When the (001) surface of RuNiSi2 in P21 (9.1 Å film) is calculated with GGA-PBEsol, the E_surf is 2.1 J m-2.
We ran optB88-vdW on orthorhombic KRbMg4As2S2 in C222, No. 21 and found that its conduction-band effective mass is 0.16 mₑ.